First-principles data

Calculations on a Σ13(320) grain boundary in Mo with S in hole 2 and S for its tight atom with PET-MAD (a learned potential) yield a grain boundary segregation energy per defect of -2.55 eV, a grain-boundary energy γ_GB of -0.59 J m-2 and an excess volume of 0.676 Å.